Computed values

Task: estimate the PBEsol+SOC + Landauer transport result for Ta at the Σ5 (210)[001] symmetric tilt grain boundary in bcc W (taking the place of tungsten atoms, 1.11 solute atoms per square nanometre) (remark: the same calculation in r2SCAN missed its lab check on pure metals' clean boundaries; may not be converged).
Answer: excess specific resistance relative to the clean boundary 0 fΩ m², AR 1.59 fΩ m², mean electron reflection probability 55.7 % and G/A (Landauer) 0.3506 ×10¹⁵ S/m²

Task: estimate the PBEsol + Landauer transport result for L1₂ Al3Sc Σ11 (113)[1-10] symmetric tilt grain boundary with Co replacing Al (segregant areal density 0.9 nm^-2) (remark: the same calculation in r2SCAN missed its lab check on pure metals' clean boundaries; the solute hardly binds there; the solute's site lies off the boundary plane; what a magnetic solute adds depends strongly on the functional; the functionals differ on the solute's moment; may not be converged; its magnetic state is unsure).
Answer: excess specific resistance relative to the clean boundary 0.11 fΩ m², AR 1.83 fΩ m², mean electron reflection probability 51.2 % and G/A (Landauer) 0.2803 ×10¹⁵ S/m²

Task: estimate the PBEsol + Landauer transport result for Ag solute at the fcc Ir Σ3 (112)[1-10] STGB (taking the place of iridium atoms, 5.52 solute atoms per square nanometre) (remark: the same calculation in r2SCAN missed its lab check on pure metals' clean boundaries; may not be converged).
Answer: excess specific resistance relative to the clean boundary 0.2 fΩ m², AR 0.762 fΩ m², mean electron reflection probability 60.6 % and G/A (Landauer) 0.7946 ×10¹⁵ S/m²

Q: What does PBEsol + Landauer transport give for Cl at the Σ19 (331)[1-10] symmetric tilt grain boundary in fcc Cu (substituting for Cu, 0.9 solute atoms per nm²) (remark: the same calculation in r2SCAN missed its lab check on pure metals' clean boundaries; may not be converged)?
A: The excess specific resistance relative to the clean boundary is 0.117 fΩ m², the AR is 0.369 fΩ m², the mean electron reflection probability is 29.9 % and the G/A (Landauer) is 0.8107 ×10¹⁵ S/m².

Q: What does LAK + Landauer transport give for Zn at the Σ11 (113)[1-10] symmetric tilt grain boundary in fcc Al (substituting for Al, 2.52 solute atoms per nm²) (remark: the same calculation in r2SCAN missed its lab check on pure metals' clean boundaries; may not be converged)?
A: The excess specific resistance relative to the clean boundary is 0.024 fΩ m², the AR is 0.384 fΩ m², the mean electron reflection probability is 35.2 % and the G/A (Landauer) is 0.9152 ×10¹⁵ S/m².

Task: estimate the r2SCAN + Landauer transport result for a Σ5 (001) twist bicrystal of bcc Mo with Sc at the interface (taking the place of molybdenum atoms, 2.01 solute atoms per square nanometre) (remark: this method missed its lab check on pure metals' clean boundaries; may not be converged).
Answer: excess specific resistance relative to the clean boundary 0.14 fΩ m², AR 1.26 fΩ m², mean electron reflection probability 60.9 % and G/A (Landauer) 0.4833 ×10¹⁵ S/m²

Q: What does PBEsol + Landauer transport give for substitutional Mn on the Al site of the Σ9(221)[1-10] symmetric tilt grain boundary in CsCl-type RuAl (segregant areal density 3.75 nm^-2) (remark: the same calculation in r2SCAN missed its lab check on pure metals' clean boundaries; the solute hardly binds there; the solute's site lies off the boundary plane; what a magnetic solute adds depends strongly on the functional; may not be converged)?
A: The excess specific resistance relative to the clean boundary is 0.309 fΩ m², the AR is 1.13 fΩ m², the mean electron reflection probability is 60.9 % and the G/A (Landauer) is 0.5394 ×10¹⁵ S/m².

Q: What does r2SCAN + Landauer transport give for F solute at the Σ9 (114)[1-10] STGB in fcc Rh (taking the place of rhodium atoms, 0.82 solute atoms per square nanometre) (remark: this method missed its lab check on pure metals' clean boundaries; may not be converged)?
A: The excess specific resistance relative to the clean boundary is 0.009 fΩ m², the AR is 0.419 fΩ m², the mean electron reflection probability is 49.9 % and the G/A (Landauer) is 1.191 ×10¹⁵ S/m².

Task: estimate the LAK + Landauer transport result for Ni substituting for Al at the (211) twin boundary of θ-CuAl2 (segregant areal density 2.71 nm^-2) (remark: the same calculation in r2SCAN missed its lab check on pure metals' clean boundaries; may include another fault beside the boundary; may not be converged).
Answer: excess specific resistance relative to the clean boundary 0.151 fΩ m², AR 1.10 fΩ m², mean electron reflection probability 50.6 % and G/A (Landauer) 0.4605 ×10¹⁵ S/m²